Si(100)-(2×1) with the dangling bond of each dimer atom saturated by H, band of the bend of SiH bonded to three Si (4 modes per cell) at the reacting site before the step Si-H* + MoO2Cl2 → Si-MoO2Cl* + HCl, 1.2 nm² cell by GGA-PBEsol (remark: not checked against measurements; rough, from few k-points) → infrared intensity (per cell, summed over both in-plane directions) 1200 km/mol